Crystal; Space group; Method; Remark; ΔE_mix vs. Pmn21 RbIO₃ and Pmn21 KIO₃ [meV per atom]
KRbI₂O₆; Pm; MACE-MPA-0 (machine-learned potential); doubtful: the cell and its end members may not have kept one structure; 1.801